First-principles data

PBEsol on r2SCAN geometries run on an extra Nb atom in amorphous Ni50Ta50, relaxed from the largest voids, mean over sites (remark: not checked against measurements; a learned potential made the glass; other atoms move most in some hops) finished: E_sol at the saddle point of the easiest hop, referenced to bulk Nb = 2.38 eV
r2SCAN run on added W atom in a-TiB2, relaxed from the largest voids, mean over sites (remark: this method missed its lab check; a learned potential made the glass; the glass settled further at some sites; an estimate, as the glass settled further at some sites; single hops understate the barrier to diffusion) finished: E_sol at the saddle point of the easiest hop, referenced to bulk W = 2.39 eV